First-principles data

compound	functional	remark	result
Mo on W's site beside an adatom of H in free-standing monolayer 2H-WSe2	DFT-HSE06	-	lowest-energy charge state for a mid-gap Fermi level 0.00 e; maximum stable defect charge q_max 1 e; lowest stable charge state -1 e
N on S's site in free-standing monolayer 1T-HfS2	DFT-HSE06	-	lowest-energy charge state for a mid-gap Fermi level -1 e; maximum stable defect charge q_max 1 e; lowest stable charge state -1 e
Re on Mo's site in free-standing monolayer 2H-MoS2	DFT-HSE06	-	lowest-energy charge state for a mid-gap Fermi level 1 e; maximum stable defect charge q_max 1 e; lowest stable charge state 0.00 e
single As atom adsorbed on a free-standing β-arsenene monolayer	dielectric-dependent range-separated hybrid r2SCAN	-	lowest-energy charge state for a mid-gap Fermi level 0.00 e; maximum stable defect charge q_max 1 e; lowest stable charge state -1 e
Ag adatom on freestanding monolayer 1T-SnS2	DFT-HSE06	-	lowest-energy charge state for a mid-gap Fermi level 1 e; maximum stable defect charge q_max 1 e; lowest stable charge state 0.00 e
platinum adatom on free-standing single-layer phosphorene	rev-vdW-DF2	-	lowest-energy charge state for a mid-gap Fermi level 0.00 e
substitutional W on the N site (W_N) in freestanding monolayer h-BN	rev-vdW-DF2	-	lowest-energy charge state for a mid-gap Fermi level 0.00 e
S on Se's site in free-standing monolayer 1T-SnSe2	rev-vdW-DF2	-	lowest-energy charge state for a mid-gap Fermi level 0.00 e
4% biaxially tensile-strained free-standing ML 2H-WS2 containing one N_S defect	DFT-HSE06	-	lowest-energy charge state for a mid-gap Fermi level 0.00 e; maximum stable defect charge q_max 0.00 e; lowest stable charge state -1 e
H adatom on freestanding monolayer 1T-PtSe2	DFT-HSE06	-	lowest-energy charge state for a mid-gap Fermi level 0.00 e; maximum stable defect charge q_max 1 e; lowest stable charge state -1 e
nickel-doped penta-PdS2 monolayer, nickel on the palladium site, free-standing	rev-vdW-DF2	-	lowest-energy charge state for a mid-gap Fermi level 0.00 e
Te-site Ge in free-standing 2H-MoTe2 single layer	DFT-HSE06	-	lowest-energy charge state for a mid-gap Fermi level 0.00 e; maximum stable defect charge q_max 0.00 e; lowest stable charge state -1 e
Zr-site Cr in free-standing 1T-ZrSe2 single layer	dielectric-dependent range-separated hybrid r2SCAN	-	lowest-energy charge state for a mid-gap Fermi level -1 e; maximum stable defect charge q_max 0.00 e; lowest stable charge state -1 e
N on Se's site beside a vacancy of Se across the layer in free-standing monolayer 2H-MoSe2	DFT-HSE06	-	lowest-energy charge state for a mid-gap Fermi level 0.00 e; maximum stable defect charge q_max 1 e; lowest stable charge state -1 e
a vacancy of Se in free-standing monolayer WSSe (Janus 2H)	DFT-HSE06	-	lowest-energy charge state for a mid-gap Fermi level 0.00 e; maximum stable defect charge q_max 0.00 e; lowest stable charge state -1 e
vacancy of Pd in free-standing monolayer PdSe2 (pentagonal)	DFT-HSE06	-	lowest-energy charge state for a mid-gap Fermi level 0.00 e; maximum stable defect charge q_max 0.00 e; lowest stable charge state -1 e
Cl substituting for Se in free-standing monolayer InSe	rev-vdW-DF2	-	lowest-energy charge state for a mid-gap Fermi level 1 e
single Pt vacancy in a freestanding 1T-PtS2 monolayer	r2SCAN+rVV10	-	lowest-energy charge state for a mid-gap Fermi level 0.00 e
adatom of Ti on free-standing puckered monolayer GeS	r2SCAN+rVV10	-	lowest-energy charge state for a mid-gap Fermi level 0.00 e
tin substituting for sulfur in a free-standing black-phosphorus-like puckered SnS monolayer	dielectric-dependent range-separated hybrid r2SCAN	a further charge may be stable	lowest-energy charge state for a mid-gap Fermi level 0.00 e; maximum stable defect charge q_max 2 e; lowest stable charge state -2 e
C on Te's site in free-standing monolayer 2H-WTe2	r2SCAN+rVV10	-	lowest-energy charge state for a mid-gap Fermi level 0.00 e
O_S in free-standing monolayer Janus 2H-MoSSe	DFT-HSE06	-	lowest-energy charge state for a mid-gap Fermi level 0.00 e; lone stable charge state 0.00 e